Calculations on Sc2RuNi [Fm-3m] with HSE06 hybrid DFT (remark: doubtful: it includes the strain energy of another functional's geometry) yield an E<sub>f</sub> of -0.68 eV/atom.
Calculations on Zr5Ti3Pd2Au2 [Imm2] with DFT (PBEsol) yield an E<sub>f</sub> of -0.41 eV/atom.